[PET-OMAD-S (machine-learned potential)] ScNb3C2P2 (P3m1, trigonal), +0.5% axial strain in the [1-100] direction: volume = 14 Å³/atom
[r²SCAN] HfZr3Mo2Si4 (Amm2, orthorhombic), +2% equibiaxial strain in (001): computed band gap = 0.0 eV